Computed values

compound	space group	case	functional	remark	result
hexagonal molybdenum phosphide (MoP)	P-6m2	F bound to the P vacancy, F adjacent to 6 Mo and 1 P	DFT-r2SCAN	rough, from a coarse k-mesh	relaxation volume -1.0 Å³
amorphous Ga-Zn oxide (Ga:Zn = 1:2)	-	H atom (neighbours Zn at 1.75 Å (which has 3 O), Zn at 1.79 Å (3 O), Zn at 1.90 Å (4 O); nearest O at 2.54 and 2.55 Å) at interstitial H (charge -1; as H on metal; nearest metals Zn at 1.7 Å, Zn at 1.8 Å, Zn at 1.9 Å, Zn at 2.6 Å and Zn at 3.3 Å)	DFT-r2SCAN	such values missed their lab check, which had only other elements; a learned potential made the glass; usually not the lowest form at this charge	²H NMR quadrupolar coupling parameter C_Q -0.039 MHz; η (EFG) 0.54
single Pd adatom, θ-TaN(0001) with full NH coverage in place of the next N	-	-	rev-vdW-DF2	an idealized termination	shortest adatom–H bond length at the saddle point of the hop with the lowest activation energy 2.08 Å; vertical distance above the clean surface's outermost atom at the saddle of the minimum-barrier hop 1.01 Å; q_Bader at the saddle point of the easiest hop 0.00 e; size of the adatom's Hirshfeld spin moment at the activated state of the easiest hop 0.00 μ_B
single Cd adatom on a free-standing pristine 1T-PtS2 monolayer	-	adatom at its adsorption site, supercell with 48 sheet atoms	HSE06+rVV10 on r2SCAN+rVV10 geometries	-	highest occupied level relative to vacuum on the atom side -5.56 eV; LUMO energy referenced to vacuum at the atom-bearing face -4.05 eV